Simulation summary

Calculations on a single Co adatom on Cu(100) with In in a quarter of its top layer with r²SCAN+rVV10 (remark: this method missed its lab check on metal adatoms; the adatom is metastable, as it's lower once it enters or rearranges the surface; the added element's arrangement is assumed) yield an adatom binding energy relative to the free atom (negative = bound) of -3.233 eV.